crystal, symmetry, system, theory, remark, result
Cu, "Fm3̄m, No. 225", "(100) cleavage through a layer of substitutional Ni on Cu sites, Γ_Ni = 3.92 nm⁻² (1 per 4 primitive 2D cells), cell charge q = 0, cleaved between atomic planes spaced by 1.79 Å", r2SCAN+rVV10 on r2SCAN geometries, not checked against measurements, "change in work of separation per Ni solute atom vs. the undoped crystal, without surface relaxation 0.41 eV; ideal cleavage strength (rigid separation, estimated at the opening where the r2SCAN stress peaks) 27.2 GPa; relative change in maximum cleavage stress with respect to the pristine crystal, estimated at the separation where the r²SCAN traction peaks 7.6 %"
zinc-blende GaSb, "F4̄3m, No. 216", Au replacing Ga, HSE06, "an unsure finite-size correction; spin-orbit coupling matters here, and is left out; may be too deep; less sure for a partly filled d or f shell", acceptor level (-/0) above E_v 0.25 eV; acceptor level (-/0) below E_c 0.63 eV; double acceptor level (2-/-) above E_v 0.51 eV; double acceptor level (2-/-) below E_c 0.37 eV
ordered Hf₀.₅Zr₀.₅O₂, "Pc, No. 7", "pair made of C replacing O and Sc replacing Hf, polar orthorhombic phase, Hf and Zr in alternate (001) planes, charge 0, spin 1/2, on the O site with 2 Hf and 1 Zr at a mean 2.11 Å, about C1 symmetry, nucleus: C with 1 O at 1.39 Å, 1 Hf at 2.23 Å, 1 Sc at 2.26 Å and 2 Zr at 2.36 to 2.60 Å, part of the defect and with the most spin", HSE06, this charge is never the stable one, principal ¹³C hyperfine coupling constant of smallest magnitude -15.3 MHz; ¹³C hyperfine principal value A_2 (intermediate in magnitude) -22.9 MHz; ¹³C hyperfine principal value A_zz (largest in magnitude) 156 MHz; core-polarization contribution to the ¹³C isotropic hyperfine coupling constant -66.9 MHz
bare GaAs(110) surface with no adsorbates, -, "band of the symmetric Mo-O stretch of O bonded to Ga and Mo (one mode per cell) at the reacting site after the step MoO2Cl2 → MoO2Cl* + Cl*, 1.4 nm² per periodic cell", PBEsol, not checked against measurements; the product may have lower forms, infrared band strength per cell for out-of-plane polarisation 0.1 km/mol